DFT results

Q: What does DFT (PBEsol) give for Sb$_5$Sc$_6$Se (C2/m, no. 12)?
A: The elastic Debye temperature is 311.8 K.

Task: estimate the DFT (r2SCAN) result for AlAu$_2$Ti$_2$Tl (P$\bar{4}$m2, no. 115).
Answer: elastic Debye temperature 268.6 K

Task: estimate the DFT (PBEsol) result for AcLa (P4/mmm, no. 123).
Answer: elastic Debye temperature 157.3 K

Task: estimate the DFT (PBEsol) result for BaCuGe3 (Fmm2).
Answer: elastic Debye temperature 305.2 K

Task: estimate the DFT (PBEsol) result for Sc$_6$SnZn$_5$ (Cmmm, no. 65).
Answer: elastic Debye temperature 349.6 K

Task: estimate the DFT (PBEsol) result for AlZnZr$_2$ (I4/mmm, no. 139).
Answer: elastic Debye temperature 339.2 K

Q: What does DFT (r2SCAN) give for SrMgIn3 (F222)?
A: The elastic Debye temperature is 250.2 K.

Task: estimate the DFT (PBEsol) result for GePd$_4$ (Cmmm, no. 65).
Answer: elastic Debye temperature 305.0 K

Q: What does DFT (PBEsol) give for Sc3In2Se6 (C2/m)?
A: The elastic Debye temperature is 266.4 K.

Q: What does DFT (PBEsol) give for SbSc$_2$Te (R$\bar{3}$m, no. 166)?
A: The elastic Debye temperature is 295.6 K.

Task: estimate the DFT (PBEsol) result for Mg2Y2Cu (Ibam).
Answer: elastic Debye temperature 265.4 K

Task: estimate the DFT (PBEsol) result for In$_4$LaPd$_2$Y (Amm2, no. 38).
Answer: elastic Debye temperature 240.2 K

Q: What does DFT (PBEsol) give for Cu6Zn5Ge (P2/m)?
A: The elastic Debye temperature is 334.6 K.

Task: estimate the EAM (force field) result for Au$_3$Ni$_8$ (C2/m, no. 12).
Answer: elastic Debye temperature 268.4 K

Q: What does DFT (PBEsol) give for InGa2BP4 (Amm2)?
A: The elastic Debye temperature is 426.2 K.

Task: estimate the DFT (PBEsol) result for Sc$_2$SiTe (R$\bar{3}$m, no. 166).
Answer: elastic Debye temperature 349.0 K